Calculated properties

Calculations on NbCoCuAl (space group F-43m) with DFT (LDA) (remark: without LO-TO splitting) yield a highest optical phonon frequency at Γ of 311 cm^-1.
With DFT-r2SCAN, we obtain for Ba4CaSe5 (space group R-3m) (+3.38% shear strain between [0001] and [1-100]) (remark: without LO-TO splitting) a highest optical phonon frequency at Γ of 217 cm^-1.
Calculations on strontium bismuth oxide (Sr$_2$Bi$_2$O$_7$) (space group Imma, orthorhombic) (biaxially strained by -0.5% in the (010) plane) with DFT-PBEsol (remark: without LO-TO splitting) yield a highest optical phonon frequency at Γ of 664 cm^-1.
Calculations on potassium gallium indium oxide (K$_2$GaInO$_4$) (space group P2/m, monoclinic) with vdW-DF3-opt2 (remark: without LO-TO splitting) yield a highest optical phonon frequency at Γ of 517 cm^-1.
Calculations on TaNbSiC$_3$ (space group P3m1, trigonal) (cell parameters taken from TaCrSiC$_3$) with PET-OMat-S (machine-learned potential) (remark: without LO-TO splitting) yield a highest optical phonon frequency at Γ of 825 cm^-1.
Calculations on intermetallic VGaRu$_2$ (space group P4/mmm, tetragonal) with DFT (LDA) (remark: without LO-TO splitting) yield a highest optical phonon frequency at Γ of 282 cm^-1.
With DFT-r2SCAN, we obtain for nickel palladium silver oxide (NiPdAg$_2$O$_4$) (space group P2/m, monoclinic) (biaxially strained by +1% in the (001) plane) (remark: without LO-TO splitting) a highest optical phonon frequency at Γ of 631 cm^-1.
With DFT-HSE06, we obtain for Cs$_2$TiF$_4$Cl$_2$ (space group C2/m, monoclinic) (at p = 1 GPa) (remark: without LO-TO splitting) a highest optical phonon frequency at Γ of 597 cm^-1.
Calculations on SeOF2 (space group P21/m) (at 1 GPa) with rVV10 (remark: without LO-TO splitting) yield a highest optical phonon frequency at Γ of 963 cm^-1.
With PET-MAD-S 1.6 (machine-learned potential), we obtain for BaB$_2$SiS$_6$ (space group P1, triclinic) (remark: without LO-TO splitting) a highest optical phonon frequency at Γ of 686 cm^-1.
With DFT-HSE06, we obtain for CdZn$_3$S$_3$Se (space group R3m, rhombohedral) (remark: without LO-TO splitting) a highest optical phonon frequency at Γ of 337 cm^-1.
Calculations on calcium magnesium germanide (CaMgGe) (space group P4/nmm, tetragonal) with optPBE-vdW (remark: without LO-TO splitting) yield a highest optical phonon frequency at Γ of 284 cm^-1.
With DFT-PBEsol, we obtain for MgSc2C (space group R-3m) (on the lattice of MgSc2O) (remark: without LO-TO splitting) a highest optical phonon frequency at Γ of 524 cm^-1.
With DFT-r2SCAN, we obtain for Rb2ZnGeSe4 (space group I-42m) (-2% biaxial strain in the (100) plane) (remark: without LO-TO splitting) a highest optical phonon frequency at Γ of 287 cm^-1.
Calculations on Y2RhGa3 (space group Cm) with PET-OMAD-S (machine-learned potential) (remark: without LO-TO splitting) yield a highest optical phonon frequency at Γ of 218 cm^-1.
With GFN1-xTB (tight binding), we obtain for cooperite (PtS) (biaxially strained by -1.6% in the (110) plane) (remark: doubtful: it relaxed to a cell whose proportions differ from the given one's by over 8%; without LO-TO splitting) a highest optical phonon frequency at Γ of 383 cm^-1.
With DFT-HSE06, we obtain for ZnIn$_2$S$_2$Se$_2$ (space group P1, triclinic) (remark: without LO-TO splitting) a highest optical phonon frequency at Γ of 319 cm^-1.
With DFT-PBEsol, we obtain for sodium calcium lutetium fluoride (NaCaLuF$_6$) (space group P3, trigonal) (remark: without LO-TO splitting) a highest optical phonon frequency at Γ of 431 cm^-1.
Calculations on SbTe$_5$ (space group P2/m, monoclinic) with DFT (LDA) (remark: without LO-TO splitting) yield a highest optical phonon frequency at Γ of 144 cm^-1.
Calculations on rubidium gold bromide (Rb$_2$AuBr) (space group P4/mmm, tetragonal) with BEEF-vdW (remark: without LO-TO splitting) yield a highest optical phonon frequency at Γ of 91 cm^-1.
Calculations on GaAl$_3$N$_2$Bi$_2$ (space group Cmm2, orthorhombic) (cell parameters taken from GaAl$_3$N$_2$Sb$_2$) with DFT-PBEsol (remark: without LO-TO splitting) yield a highest optical phonon frequency at Γ of 778 cm^-1.
Calculations on indium aluminum gallium selenide (In$_2$AlGaSe$_4$) (space group I$\bar{4}$2m, tetragonal) with DFT (LDA) (remark: without LO-TO splitting) yield a highest optical phonon frequency at Γ of 368 cm^-1.
With DFT-r2SCAN, we obtain for Zn4NiAu (space group P4/mmm) (on the lattice of Pt4NiAu) (remark: without LO-TO splitting) a highest optical phonon frequency at Γ of 201 cm^-1.
With PET-OMat-S (machine-learned potential), we obtain for Cd$_2$Zn$_3$Se$_3$Te$_2$ (space group R3m, rhombohedral) (biaxially strained by +0.5% in the (11$\bar{2}$0) plane) (remark: without LO-TO splitting) a highest optical phonon frequency at Γ of 215 cm^-1.